First-principles data

Crystal & Symmetry & Theory & Refr. index & Birefringence Δn \\
\hline
KBiTi₂O₆ & P1, No. 1 & r2SCAN, of the electrons alone, at long wavelengths & 2.359 & 0.140 \\
CuAsP & P2₁/c, No. 14 & r2SCAN, of the electrons alone, at long wavelengths & 4.130 & 0.287 \\